{"formula": "hexagonal La2O3", "sg": "P-3m1", "case": "Mn on La's site, charge +1, spin 3/2, about Cs symmetry, nucleus: La with 7 O at 2.35 to 2.71 Å, 4.02 Å from the atom with the most spin, mean of 2 alike", "xc": "DD-PBE0 on HSE06 geometries", "remark": "hardly checked against measurements for such a metal; this charge is never the stable one; the isotropic part lacks core polarization", "isotropic HFCC for lanthanum-139 [MHz]": 6.91, "b(¹³⁹La) (A∥ = a_iso + 2b) [MHz]": 0.82}